NaCl-type AgI was studied in PET-OMat-S (machine-learned potential), where its Voigt–Reuss–Hill shear modulus equals 11.19 GPa, its isotropic Young's modulus in the Voigt–Reuss–Hill (VRH) scheme equals 30.33 GPa, its second-order elastic constant C11 equals 50.35 GPa, its second-order elastic constant C12 equals 27.23 GPa, its second-order elastic constant C44 equals 10.95 GPa and its Poisson's ratio (Hill) equals 0.355. As measured, AgI (β, P63mc) has a shear modulus of 4.4 GPa, a Young's modulus of 12 GPa and a Poisson's ratio of 0.4.
Within MACE-MPA-0 (machine-learned potential), Sr2NbTiO6 [P4/mmm] is found to have a Voigt–Reuss–Hill shear modulus of 90.19 GPa, an isotropic Young's modulus in the Voigt–Reuss–Hill (VRH) scheme of 230.5 GPa, a Poisson's ratio (Hill) of 0.278, a longitudinal wave velocity of the polycrystalline aggregate of 7.461 km s⁻¹, a transverse elastic wave velocity in the polycrystal of 4.138 km s⁻¹ and a θD from elastic constants of 583.8 K.
Within PET-OMAD-S (machine-learned potential), ordered Ta0.5Nb0.5N [P2/m] is found to have a Voigt–Reuss–Hill shear modulus of 128.1 GPa, an isotropic Young's modulus in the Voigt–Reuss–Hill (VRH) scheme of 337.1 GPa, a Poisson's ratio (Hill) of 0.316, a longitudinal wave velocity of the polycrystalline aggregate of 6.315 km s⁻¹, a transverse elastic wave velocity in the polycrystal of 3.275 km s⁻¹ and a θD from elastic constants of 498.5 K.
VNiAs [F-43m] (on the lattice of VNiSb) was studied in SevenNet-l3i5 (machine-learned potential), where its Voigt–Reuss–Hill shear modulus equals 24.59 GPa, its isotropic Young's modulus in the Voigt–Reuss–Hill (VRH) scheme equals 67.99 GPa, its second-order elastic constant C11 equals 140.5 GPa, its second-order elastic constant C12 equals 74.46 GPa, its second-order elastic constant C44 equals 20.15 GPa and its Poisson's ratio (Hill) equals 0.383.
Within SevenNet-l3i5 (machine-learned potential), Gd2TiAlO6 [P4/mmm] is found to have a Voigt–Reuss–Hill shear modulus of 84.67 GPa, an isotropic Young's modulus in the Voigt–Reuss–Hill (VRH) scheme of 222.3 GPa, a second-order elastic constant C11 of 316.1 GPa, a second-order elastic constant C12 of 158.6 GPa, a second-order elastic constant C13 of 118.3 GPa and a second-order elastic constant C33 of 357.7 GPa.
α-PbO2-type SnO2 was studied in optB88-vdW, where its Voigt–Reuss–Hill shear modulus equals 67.15 GPa, its isotropic Young's modulus in the Voigt–Reuss–Hill (VRH) scheme equals 175.7 GPa, its Poisson's ratio (Hill) equals 0.308, its longitudinal wave velocity of the polycrystalline aggregate equals 6.055 km s⁻¹ and its transverse elastic wave velocity in the polycrystal equals 3.187 km s⁻¹. Experimentally, SnO2 (P42/mnm) has a Young's modulus of 230 GPa (typical, dense ceramic) and a Poisson's ratio of 0.291 (polycrystal, 293 K). Experimentally, SnO2 (cassiterite (rutile structure), P42/mnm) has a shear modulus of 101.8 GPa (298 K, isotropic average). Experimentally, SnO2 (rutile, P42/mnm) has a longitudinal speed of sound of 6.91 km/s (polycrystal) and a transverse speed of sound of 3.84 km/s.
Ti2PdPt [Pmm2] was studied in EAM (force field), where its Voigt–Reuss–Hill shear modulus equals 35.44 GPa, its isotropic Young's modulus in the Voigt–Reuss–Hill (VRH) scheme equals 98.67 GPa, its Poisson's ratio (Hill) equals 0.392, its longitudinal wave velocity of the polycrystalline aggregate equals 4.453 km s⁻¹, its transverse elastic wave velocity in the polycrystal equals 1.876 km s⁻¹ and its θD from elastic constants equals 248.7 K.
Within PBEsol, TlAlPAs [P3m1] (fixed InAlPAs cell) is found to have a Voigt–Reuss–Hill shear modulus of 28.70 GPa, an isotropic Young's modulus in the Voigt–Reuss–Hill (VRH) scheme of 75.95 GPa, a second-order elastic constant C11 of 111.2 GPa, a second-order elastic constant C12 of 54.72 GPa, a second-order elastic constant C13 of 43.69 GPa and a second-order elastic constant C33 of 138.4 GPa.
ScBN2 [Pna2_1] was studied in PET-OMAD-S (machine-learned potential), where its Voigt–Reuss–Hill shear modulus equals 69.90 GPa, its isotropic Young's modulus in the Voigt–Reuss–Hill (VRH) scheme equals 187.9 GPa, its Poisson's ratio (Hill) equals 0.344, its longitudinal wave velocity of the polycrystalline aggregate equals 8.726 km s⁻¹, its transverse elastic wave velocity in the polycrystal equals 4.257 km s⁻¹ and its θD from elastic constants equals 684.0 K.
FeMn7C2 [P4/mmm] was studied in MACE-MPA-0 (machine-learned potential), where its Voigt–Reuss–Hill shear modulus equals 92.47 GPa, its isotropic Young's modulus in the Voigt–Reuss–Hill (VRH) scheme equals 227.2 GPa, its second-order elastic constant C11 equals 236.7 GPa, its second-order elastic constant C12 equals 106.4 GPa, its second-order elastic constant C13 equals 51.90 GPa and its second-order elastic constant C33 equals 368.1 GPa.
Within PBE+D3(BJ), CaAgAs [P63/mmc] is found to have a Voigt–Reuss–Hill shear modulus of 33.31 GPa, an isotropic Young's modulus in the Voigt–Reuss–Hill (VRH) scheme of 84.38 GPa, a second-order elastic constant C11 of 142.1 GPa, a second-order elastic constant C12 of 71.01 GPa, a second-order elastic constant C13 of 26.67 GPa and a second-order elastic constant C33 of 67.83 GPa.
KLaSn2O6 [Pmm2] was studied in PBE, where its Voigt–Reuss–Hill shear modulus equals 78.80 GPa, its isotropic Young's modulus in the Voigt–Reuss–Hill (VRH) scheme equals 196.3 GPa, its Poisson's ratio (Hill) equals 0.245, its longitudinal wave velocity of the polycrystalline aggregate equals 6.173 km s⁻¹ and its transverse elastic wave velocity in the polycrystal equals 3.585 km s⁻¹.
Ag2CuSn [P3m1] was studied in PET-MAD-S 1.6 (machine-learned potential), where its Voigt–Reuss–Hill shear modulus equals 17.08 GPa, its isotropic Young's modulus in the Voigt–Reuss–Hill (VRH) scheme equals 47.93 GPa, its second-order elastic constant C11 equals 100.9 GPa, its second-order elastic constant C12 equals 73.19 GPa, its second-order elastic constant C13 equals 67.48 GPa and its second-order elastic constant C33 equals 128.1 GPa.
Within PBE, Sc3Y2N5 [I4/mmm] is found to have a Voigt–Reuss–Hill shear modulus of 133.9 GPa, an isotropic Young's modulus in the Voigt–Reuss–Hill (VRH) scheme of 319.7 GPa, a second-order elastic constant C11 of 356.5 GPa, a second-order elastic constant C12 of 75.17 GPa, a second-order elastic constant C13 of 89.69 GPa and a second-order elastic constant C33 of 343.1 GPa.
Within PW91, Li3P [Fm-3m] is found to have a Voigt–Reuss–Hill shear modulus of 36.58 GPa, an isotropic Young's modulus in the Voigt–Reuss–Hill (VRH) scheme of 86.06 GPa, a second-order elastic constant C11 of 66.53 GPa, a second-order elastic constant C12 of 33.18 GPa and a second-order elastic constant C44 of 61.45 GPa.
Ru2PdNiSi2 [P-6m2] was studied in MACE-MPA-0 (machine-learned potential), where its Voigt–Reuss–Hill shear modulus equals 39.34 GPa, its isotropic Young's modulus in the Voigt–Reuss–Hill (VRH) scheme equals 112.2 GPa, its second-order elastic constant C11 equals 320.9 GPa, its second-order elastic constant C12 equals 295.7 GPa, its second-order elastic constant C13 equals 188.8 GPa and its second-order elastic constant C33 equals 330.0 GPa.